Q: What does r²SCAN give for ordered In0.4Al0.6P0.8Sb0.2 (space group Imm2)?
A: The longitudinal speed of sound in a polycrystal is 5.758 km/s, the transverse speed of sound in a polycrystal is 3.240 km/s and the elastic Debye temperature is 371.4 K.

Task: estimate the GGA-PBEsol result for Al4Co2NiRu (space group Pmm2).
Answer: longitudinal speed of sound in a polycrystal 7.209 km/s, transverse speed of sound in a polycrystal 4.168 km/s and elastic Debye temperature 603.4 K

Q: What does GGA-PBEsol give for ordered CoIr2Ga0.5Al0.5 (space group P4/mmm)?
A: The longitudinal speed of sound in a polycrystal is 4.880 km/s, the transverse speed of sound in a polycrystal is 2.290 km/s and the elastic Debye temperature is 325.7 K.

Q: What does WC give for rock salt yttrium nitride?
A: The longitudinal speed of sound in a polycrystal is 7.583 km/s, the transverse speed of sound in a polycrystal is 4.642 km/s and the elastic Debye temperature is 627.6 K.